{"compound": "gas-phase dissociative electron attachment e⁻ + Zr(OMe)4(CO) → Zr(OMe)3(CO)⁻ + OCH3", "method": "B2GP-PLYP-D3(BJ)//ωB97X-D3(BJ)", "remark": "not checked against measurements", "thermochemical threshold energy at 0 K [eV]": 3.67}
{"compound": "gas-phase dissociative ionization e⁻ + Nb(NtBu)(OH) → Nb(OH)⁺ + NtBu + 2 e⁻", "method": "r2SCAN-D4//ωB97X-D3(BJ)", "remark": "not checked against measurements; a ground state's spin is unsure", "thermochemical threshold energy at 0 K [eV]": 11.83}
{"compound": "the gas-phase ion-pair formation e⁻ + InMeCl2 → InMeCl⁺ + Cl⁻ + e⁻", "method": "PBE0-D3(BJ)//ωB97X-D3(BJ)", "remark": "not checked against measurements", "thermochemical threshold energy at 0 K [eV]": 7.30}
{"compound": "gas-phase dissociative ionization e⁻ + Ga(NEt2)3 → Ga(NEt2)2⁺ + NEt2 + 2 e⁻", "method": "PBE0-D3(BJ)//ωB97X-D3(BJ)", "remark": "not checked against measurements", "thermochemical threshold energy at 0 K [eV]": 8.57}
{"compound": "dissociative attachment process e + BFCl → F⁻ + BCl in the gas phase", "method": "PBE0-D3(BJ)//ωB97X-D3(BJ)", "remark": "not checked against measurements", "thermochemical threshold energy at 0 K [eV]": 2.36}
{"compound": "the gas-phase dissociative electron attachment e⁻ + SiMe2F → SiMeF + CH3⁻", "method": "ωB97M-V//ωB97X-D3(BJ)", "remark": "not checked against measurements", "thermochemical threshold energy at 0 K [eV]": 2.16}
{"compound": "Br-loss channel forming GeOBr⁻ in DEA to gaseous GeOBr2", "method": "ωB97M-V//ωB97X-D3(BJ)", "remark": "not checked against measurements", "thermochemical threshold energy at 0 K [eV]": -0.97}
{"compound": "gas-phase electron-impact dissociative ionization e + WH2Cl3 → WHCl3⁺ + H + 2e", "method": "PBE0-D3(BJ)//ωB97X-D3(BJ)", "remark": "not checked against measurements; a structure keeps a stray imaginary mode", "thermochemical threshold energy at 0 K [eV]": 10.34}
{"compound": "dissociative attachment process e + IrF2(OH) → F⁻ + IrF(OH) in the gas phase", "method": "r2SCAN-D4//ωB97X-D3(BJ)", "remark": "not checked against measurements", "thermochemical threshold energy at 0 K [eV]": 0.40}
{"compound": "the gas-phase ion-pair formation e⁻ + SiH2MeCl → SiH2Cl⁺ + CH3⁻ + e⁻", "method": "ωB97M-V//ωB97X-D3(BJ)", "remark": "not checked against measurements", "thermochemical threshold energy at 0 K [eV]": 11.64}
{"compound": "gas-phase ion-pair formation e⁻ + PH2(iPr) → PH(iPr)⁺ (rearranged) + H⁻ + e⁻", "method": "ωB97M-V//ωB97X-D3(BJ)", "remark": "not checked against measurements", "thermochemical threshold energy at 0 K [eV]": 10.35}
{"compound": "gas-phase dissociative electron attachment e⁻ + IrCp → Ir + Cp⁻", "method": "ωB97M-V//ωB97X-D3(BJ)", "remark": "not checked against measurements; includes a large, rough spin-orbit shift", "thermochemical threshold energy at 0 K [eV]": 1.12}
{"compound": "gas-phase ion-pair formation e⁻ + MoCp(CO)(NO) → MoCp(NO)⁻ + CO⁺ + e⁻", "method": "PBE0-D3(BJ)//ωB97X-D3(BJ)", "remark": "not checked against measurements; the double hybrid and the other functionals disagree", "thermochemical threshold energy at 0 K [eV]": 14.86}
{"compound": "the gas-phase dissociative ionization e⁻ + SiMe2F → SiMeF + CH3⁺ + 2 e⁻", "method": "PBE0-D3(BJ)//ωB97X-D3(BJ)", "remark": "not checked against measurements", "thermochemical threshold energy at 0 K [eV]": 12.49}
{"compound": "the gas-phase dissociative ionization e⁻ + WOF4(OMe2) → WF4(OMe2) + O⁺ + 2 e⁻", "method": "PBE0-D3(BJ)//ωB97X-D3(BJ)", "remark": "not checked against measurements", "thermochemical threshold energy at 0 K [eV]": 21.10}
{"compound": "dissociative attachment process e + CH2NH2 → H⁻ + NH2CH in the gas phase", "system": "parent molecule: aminomethyl radical", "method": "CCSD(T)//ωB97X-D3(BJ)", "remark": "not checked against measurements", "thermochemical threshold energy at 0 K [eV]": 2.36}